Computed values

HSE06 on r2SCAN geometries run on In₂O₃ (amorphous), In atom (neighbours O at 2.05, 2.14, 2.15, 2.35 and 2.55 Å; H at 1.84 Å; nearest metal In at 3.18 Å; 1.84 Å from the defect) at interstitial H (charge -1; as H on metal; nearest metals In at 1.8 Å, In at 2.0 Å, In at 2.8 Å, In at 3.2 Å and In at 3.3 Å) (remark: such values missed their lab check, which had only other elements; a learned potential made the glass; usually not the lowest form at this charge; the sign means little, as η is near 1) finished: QCC C_Q for In-115 = -278 MHz, quadrupolar asymmetry = 1
scalar-relativistic Hartree-Fock run on O + Si system (two neutral atoms in free space), lowest electronic state found, spin-unrestricted (remark: unlike r2SCAN's) finished: number of unpaired electrons (n_α − n_β) at r = 0.8 Å = 2
r2SCAN+rVV10 run on isolated Ti adatom on the bare TiC(100) surface finished: shortest adatom–C bond length at the global-minimum site = 2.08 angstrom, Δz from the clean surface's topmost atom, at the most stable binding site = 1.73 angstrom, Bader charge at the most stable site = 1.06 e, size of the adatom's Hirshfeld spin moment at its lowest-energy binding site = 1.45 Bohr magnetons
r2SCAN-D4//ωB97X-D3(BJ) run on gaseous CoCp(CO)(NH3), name: ammine(carbonyl)(cyclopentadienyl)cobalt (remark: a ground state's spin is unsure) finished: ΔE(triplet → singlet) excluding zero-point energy = -0.19 eV
HSE06 on r2SCAN geometries run on amorphous Ga-Zn mixed oxide with a molar Ga-to-Zn ratio of 5:1, Ga atom (neighbours O at 1.82, 1.84 and 1.86 Å; nearest metal Ga at 2.77 Å; 1.89 Å from the defect) at an O vacancy (charge +1; the missing O was bonded to 2 Ga and 1 Zn; nearest metals Ga at 1.9 Å, Ga at 1.9 Å, Zn at 2.6 Å, Ga at 3.1 Å and Ga at 3.3 Å) (remark: a learned potential made the glass; this form is never the stable one in HSE06) finished: s-projected atomic spin population (PAW sphere) = 0.043 electrons, p-electron spin moment of the atom within its PAW sphere = 0.081 electrons, d spin density integrated over the atom's PAW sphere = 0.020 electrons
PBEsol run on Al substituting for Cu at the metastable form of the Σ5 (310)[001] symmetric tilt grain boundary in θ-CuAl2, one antisite atom per 0.91 nm² (remark: not checked against measurements) finished: energy of the solute at its most stable segregation site minus that on a substitutional site in bulk CuAl₂ = -0.29 eV
rev-vdW-DF2 on r2SCAN+rVV10 geometries run on lone potassium adatom on suspended monolayer 1H-WSe₂ with one oxygen dopant replacing an Se atom of the upper face (remark: the same calculation in r2SCAN+rVV10 missed its lab check) finished: E_sheet + E_free atom − E_sheet+atom at the most stable site = 1.46 eV, saddle-point energy for passing through, measured from the free-atom limit = 6.44 eV, lowest-energy-site energy with respect to an adatom on the pristine monolayer = -0.56 eV, ΔE_TS for passing through the sheet (ref. adatom on pristine sheet) = 7.34 eV
ωB97M-V//r2SCAN+rVV10 run on a-HfO₂ (6.7 OH/nm²), reaction Hf(NMe2)4 → HfC8H24N4(H)* (in which the surface's O-H bond parts, with what it took from the surface in brackets; Hf(NMe2)4 = tetrakis(dimethylamido)hafnium) at a full inhibitor layer of hexanethiol (bound by HexSH + OH* → C6H13S* + H2O; 4.2 per nm²), less one molecule per cell,, 1.19 nm² cell (remark: not checked against measurements; one patch of a glass that a learned potential made; the reference layer relaxed to a lower form) finished: energy change of reaction from isolated reactants to adsorbed products = -1.32 eV
r2SCAN run on layered hexagonal (held flat) AlN with Zn on 16.7% of the cation sites and Ti on 16.7% of the cation sites, stress-free, one quasi-random Al32Zn8Ti8N48 cell (remark: not checked against measurements) finished: total energy difference with respect to the wurtzite phase = 162.7 meV per formula unit
optB88-vdW//rev-vdW-DF2 run on surface reaction Al(CH₃CH(CH₂)CH₃)Br₂(ads) → AlBr₂(ads) + CH₃CH(CH₂)CH₃(ads) on Al₃Sc(111), Al/Sc-terminated (remark: this method puts whole depositions too far uphill) finished: reaction energy E_rxn, non-interacting separate adsorbates = 0.45 eV
ωB97M-V//ωB97X-D3(BJ) run on gas-phase reaction Si(CH3)3(OCH3) + Si(OH)3(Si(OH)3) → Si(CH3)3(Si(OH)3) + Si(OH)3(OCH3), second reactant: a molecular model of an oxygen vacancy, which is an Si-Si bond; surface modeled: silica finished: κ_Eckart (highest TS, 100 °C) = 1, κ_Eckart (highest TS, 200 °C) = 1, κ_Eckart (highest TS, 300 °C) = 1, κ_Eckart (highest TS, 400 °C) = 1
PBE0-D3(BJ)//ωB97X-D3(BJ) run on gas-phase dissociative electron attachment e⁻ + AlMe2(NHtBu) → AlMe2 + NHtBu⁻ (remark: not checked against measurements) finished: thermochemical threshold E_th(0 K) = 3.55 eV
transition-state theory on CCSD(T)//PBE0-D3(BJ) run on gas-phase reaction TaO(OiPr)3 → Ta(O)H(OiPr)2 + Me2CO (remark: not checked against measurements; the saddle lies below the separated products) finished: decadic logarithm of k∞ in s⁻¹ at a temperature of 200 °C = -7.3, decadic logarithm of k∞ in s⁻¹ at a temperature of 300 °C = -3.5, decadic logarithm of k∞ in s⁻¹ at a temperature of 400 °C = -0.8
r2SCAN+rVV10 run on a free-standing (010) film of 6 cation layers cut from non-polar orthorhombic (Pbcn) Hf0.5Zr0.5O2, indexed on a 4.9 × 5.7 × 5.2 Å cell, Hf and Zr in alternate planes, with 1 H2O taken up on each face per 26 Å² cell (remark: not checked against measurements; it may have no barrier to the lower form; sensitive to the arrangement of H; only metastable) finished: interplanar spacing of cation planes 1 and 2, indexed from the surface with the higher vacuum energy level = 2.830 angstrom, interplanar spacing of cation planes 2 and 3, indexed from the surface with the higher vacuum energy level = 2.846 angstrom, interplanar spacing of cation planes 3 and 4, indexed from the surface with the higher vacuum energy level = 2.849 angstrom, interplanar spacing of cation planes 4 and 5, indexed from the surface with the higher vacuum energy level = 2.856 angstrom, interplanar spacing of cation planes 5 and 6, indexed from the surface with the higher vacuum energy level = 2.847 angstrom
r2SCAN run on amorphous InGaZnO4, O atom (bonded to 2 In, 1 Ga and 1 Zn; 3.19 Å from the defect) at an O vacancy holding two H (charge 0; as two H on metals; the missing O was bonded to 1 In and 2 Ga; nearest metals Ga at 2.0 Å, Ga at 2.0 Å, In at 2.4 Å, Zn at 2.9 Å and Zn at 3.0 Å) (remark: such values missed their lab check; a learned potential made the glass) finished: ¹⁷O C_Q = -1.71 MHz, quadrupolar asymmetry = 0.61
optB88-vdW//rev-vdW-DF2 run on CH₂CCHCCH_ads on molybdenum (321) (remark: the same calculation in rev-vdW-DF2 missed its lab check on binding energies) finished: Gibbs free energy change on adsorption (harmonic) at 200 °C and 10 Pa = -4.18 eV, Gibbs free energy change on adsorption (harmonic) at 300 °C and 10 Pa = -3.86 eV, Gibbs free energy change on adsorption (harmonic) at 400 °C and 10 Pa = -3.55 eV
r2SCAN+rVV10 run on monoclinic P21/c Hf₀.₅Zr₀.₅O₂ co-doped with La (12.5%) and W (6.25%) on the cation sublattice, stress-free, one quasi-random Hf13Zr13La4W2O64 cell (remark: not checked against measurements; the monoclinic phase is strongly distorted) finished: minimum pseudocubic lattice parameter = 5.142 angstrom, intermediate-length cell edge in the pseudocubic setting = 5.211 angstrom, largest pseudocubic lattice parameter = 5.466 angstrom
r2SCAN run on amorphous In-Ga mixed oxide with a molar In-to-Ga ratio of 1:5, O atom (bonded to 1 In and 2 Ga; 3.93 Å from the defect) at interstitial H (charge +1; as a hydroxyl; nearest metals Ga at 2.4 Å, Ga at 2.5 Å, In at 2.7 Å, Ga at 2.8 Å and Ga at 3.0 Å) (remark: such values missed their lab check; a learned potential made the glass) finished: ¹⁷O C_Q = 4.00 MHz, quadrupolar asymmetry = 0.86
LAK on r2SCAN geometries run on heavily doped GaAs (F-43m) with 1.56% substitution of As by C ([C] = 3.4×10²⁰ cm⁻³), periodic array of neutral dopants, at the undoped r2SCAN lattice, no spin-orbit coupling (remark: the same calculation in HSE06 missed its lab check) finished: computed band-gap change ΔE_g for jellium hole doping of the pure host to the same carrier concentration = 0.000 eV, increase in the absorption threshold energy on adding the same number of holes to the undoped host in jellium = 0.281 eV, m*_h,opt of the undoped host at matched carrier density with jellium compensation = 0.411 mₑ, unscreened plasma energy of the undoped host at the same hole concentration with a jellium background = 1.07 eV
r2SCAN-D4//ωB97X-D3(BJ) run on vapor-phase conversion of Co(CO)₂(NO) and N₂O to CoO(CO)₂(NO) and N₂ via oxygen transfer (remark: the same calculation in ωB97M-V missed its lab check on transition metals' reaction enthalpies; spin-contaminated; a species has a lower, rearranged form) finished: reaction enthalpy ΔH_r (298 K) = -77.3 kJ mol⁻¹
r2SCAN-D4//ωB97X-D3(BJ) run on gas-phase electron-impact dissociative ionization FeI₂(CO)₃ + e⁻ → I⁺ + FeI(CO)₃ + 2e⁻ (remark: not checked against measurements; includes a large, rough spin-orbit shift; a ground state's spin is unsure) finished: thermochemical threshold E_th(0 K) = 11.74 eV
r2SCAN run on amorphous In-Ga mixed oxide with a molar In-to-Ga ratio of 3:1, O atom (bonded to 4 In; 3.91 Å from the defect) at interstitial H (charge +1; as a hydroxyl; nearest metals Ga at 2.5 Å, In at 2.7 Å, Ga at 2.9 Å, Ga at 3.2 Å and In at 3.2 Å) (remark: such values missed their lab check; a learned potential made the glass) finished: ¹⁷O C_Q = 2.91 MHz, quadrupolar asymmetry = 0.75
scalar-relativistic CCSD(T) run on an isolated pair of neutral Cl and Os atoms, lowest electronic state found, classical scattering by the repulsive part of the potential, by centre-of-mass energy (remark: not checked against measurements) finished: momentum transfer cross-section σ_mt at a collision energy of 100 eV = 4.05 Å², momentum transfer cross-section σ_mt at a collision energy of 300 eV = 2.58 Å²
HSE06 ΔSCF on r2SCAN+rVV10 geometries run on a-SiO₂ (4.1 OH/nm²), C atom (bonded to 2 H, N and C; C-N 1.46 Å, C-C 1.52 Å; one of 3 alike) of intact adsorbed Hf(NEtMe)4, coverage 0.69 per nm² (remark: its lab check passed, but had no case like this; one small patch, and a learned potential made the glass; the surface is metastable, as it has a lower form; at best metastable, as a reacted form is lower) finished: C 1s binding energy (referenced to the vacuum level of the adsorbate-free surface, calibrated to one measured line) = 290.92 eV